Calculated properties

r2SCAN predicts that YPd4Au7 in P-1, no. 2 has a magnetization M of 0.00 μB/atom. r2SCAN predicts that Hf3OsCu2 in P-3m1, no. 164 has a magnetization M of 0.00 μB/atom.